DFT results

* PtS₂Se₂Sn in #12: rev-vdW-DF2 DOS within ~0.2 eV of EF 0.046 states/eV per atom